DFT results

TaNbPd [I4mm] / r²SCAN / average Bader volume of Ta: 16.6 Å³ / average Bader volume of Nb: 15.9 Å³ / average Bader volume of Pd: 17.8 Å³
Co$_2$Pd [Fd$\bar{3}$m] / r²SCAN / per-atom electron population of the occupied Co(3d) states: 7.7 / centroid of the occupied Co 3d PDOS (E$_F$ = 0): -3.21 eV / per-atom electron population of the occupied Pd(4d) states: 9.3 / centroid of the occupied Pd 4d PDOS (E$_F$ = 0): -3.27 eV
Sr4Fe3WO12 [P4/mmm] / HSE / theoretical band gap: 0.98 eV
Ti4PdBi [C2/m] / r²SCAN / ρ × λ (worst axis): 24.2 ×10⁻¹⁶ Ω m² / charge-current spin polarization P$_j$: -4 %
Y2Ti2O7 [Cmc21] / HSE / theoretical E$_g$ (direct): 5.04 eV / theoretical band gap including spin-orbit coupling: 4.97 eV
La$_2$Ru$_3$ [Cmce] / r²SCAN / volume-normalized absorption cross section of a small nanosphere in water (400–700 nm): 9.4 μm²/μm³ / volume-normalized absorption cross section of a small nanosphere in water (700–1350 nm): 3.3 μm²/μm³
CaCuAu [C2/m] / r²SCAN / stiffness coefficient c$_{46}$: 5.6 GPa
CaAlO(BO3) [Ccc2] / r²SCAN / effective mass of holes in the c direction: 6.4 m₀